Calculated properties

crystal	symmetry	system	method	computed band gap [eV]	expt.
LiIrSe2	P-3m1	-	DFT (r2SCAN)	1.1	-
LiAl3Ti2O9	P3	-	DFT (r2SCAN)	3.7	-
zinc-blende aluminum phosphide	F-43m	start: r²SCAN	GW (G0W0 from r2SCAN)	2.7	band gap 2.45 eV (300 K, indirect)
Rb2AgSbCl6	R-3	-	hybrid DFT (HSE06)	2.4	-
gadolinium nickel borocarbide (GdNi2B2C)	I4/mmm	-	DFT (r2SCAN)	0.0	-
CoIrCl6	F222	-	r2SCAN+rVV10	1.3	-
PbBi2O6	P-31m	-	hybrid DFT (HSE06)	1.3	band gap 1.92 eV (PbSb2O6 type)
ThCr2Si2-type BaCu2S2	-	-	DFT (r2SCAN)	0.7	BaCu2S2 (phase not stated): band gap 2.3 eV
Cr2BrCl2F	Pm	-	r2SCAN+rVV10	1.1	-
K2LiCuF4	P4/mmm	-	DD-r2SCANH with spin-orbit coupling	6.8	-
YMgI5	P2/m	-	hybrid DFT (HSE06)	2.4	-
sodium hexafluorozirconate (Na2ZrF6)	Pmn21	-	DFT-PBEsol	6.5	-
CuNbS2	P63mc	-	DFT (r2SCAN)	0.0	-
RbBa3(N3)Te3	P21/m	-	hybrid DFT (HSE06)	2.4	-
scheelite-type silver perrhenate	-	-	hybrid DFT (HSE06)	3.6	-
BiZnO2Cl	P4mm	-	hybrid DFT (HSE06)	3.3	-